Calculated properties

formula & symmetry & functional & remark & result \\
\hline
In5Sb3Te3 & Pmm2 & r²SCAN & doubtful: the gap is so narrow that the bands may be inverted & hole eff. mass (directional harmonic avg.) 0.369 m₀ \\
LiRhS$_{2}$ & P-3m1 & GGA-PBEsol & - & hole eff. mass (directional harmonic avg.) 1.148 m₀; Voigt–Reuss–Hill shear modulus 41.09 GPa; VRH Young's modulus 104.3 GPa; stiffness matrix element C11 176.4 GPa; stiffness matrix element C12 62.73 GPa \\
BaScTe$_{2}$F & P4/mmm & r²SCAN & - & hole eff. mass (directional harmonic avg.) 0.320 m₀ \\
Al$_{2}$Ga$_{2}$As$_{3}$Sb & Amm2 & r²SCAN & - & hole eff. mass (directional harmonic avg.) 0.176 m₀; highest Γ-point phonon frequency of the simulation cell 367.6 1/cm \\
CsBiSTe & R3m & WC & doubtful & hole eff. mass (directional harmonic avg.) 0.668 m₀ \\
PbSnSTe & P2$_{1}$/m & r²SCAN & - & hole eff. mass (directional harmonic avg.) 0.127 m₀ \\
HfTeF$_{2}$ & R3m & TPSS & - & hole eff. mass (directional harmonic avg.) 0.308 m₀ \\
CaZrPbO5 & P-1 & AM05 & - & hole eff. mass (directional harmonic avg.) 2.242 m₀ \\
Sr2YSbO6 & C2/m & MS2 & doubtful & hole eff. mass (directional harmonic avg.) 2.250 m₀ \\
PbZn3SSe3 & P3m1 & MN15-L & - & hole eff. mass (directional harmonic avg.) 0.471 m₀ \\
YCdNS & R-3m & rVV10 & - & hole eff. mass (directional harmonic avg.) 0.333 m₀; stiffness matrix element C11 74.26 GPa; stiffness matrix element C12 73.31 GPa; stiffness matrix element C13 28.96 GPa; stiffness matrix element C33 52.68 GPa \\
Na$_{3}$Ag$_{3}$As$_{2}$ & R-3m & BLYP & - & hole eff. mass (directional harmonic avg.) 0.391 m₀ \\
Pb$_{6}$S$_{5}$Te & C2/m & r²SCAN & doubtful & hole eff. mass (directional harmonic avg.) 0.148 m₀ \\
Al$_{7}$P$_{2}$Sb$_{5}$ & R3m & r²SCAN & - & hole eff. mass (directional harmonic avg.) 0.271 m₀ \\
rhombohedral Ba2AuN (barium gold nitride) & #160 & GGA-PBEsol & - & hole eff. mass (directional harmonic avg.) 0.924 m₀; Voigt–Reuss–Hill shear modulus 16.69 GPa; VRH Young's modulus 44.19 GPa; stiffness matrix element C11 55.14 GPa; stiffness matrix element C12 33.92 GPa \\
Na$_{3}$TeO$_{3}$F$_{3}$ & R3 & GGA-PBEsol & doubtful & hole eff. mass (directional harmonic avg.) 5.681 m₀ \\